Calculated properties

arsenic(II) sulfide in Cmc2_1 by mBEEF (remark: doubtful: it includes the strain energy of another functional's geometry) => energy relative to the C2/c phase 363.6 meV atom⁻¹